Calculated properties

| formula | system | functional | remark | result |
|---|---|---|---|---|
| aqueous-phase [La(HSO$_{4}$)(H$_{2}$O)$_{7}$]2+ | square antiprismatic, singlet, ligand bound by 1 sulfuryl O, protonated at sulfuryl O; ligand, in any protonation state: sulfate | B3LYP-D4/C-PCM with no outer waters | - | O-H bond length of the most positive H 0.972 Å; zero-point energy 509.8 kJ/mol; coordination number of La 8 |
| ZB gallium arsenide | Va$_{Ga}$–B$_{Ga}$ center, charge 0, spin 3/2, about Cs symmetry, nucleus: As with 1 B at 2.16 Å and 3 Ga at 2.49 Å, 3.47 Å from the atom with the most spin | DD-PBE0 on HSE06 geometries | the ground state is unsure; the isotropic part lacks core polarization | isotropic ⁷⁵As hyperfine coupling a 22.3 MHz; axial ⁷⁵As hyperfine coupling b (A∥ = a + 2b) 5.34 MHz |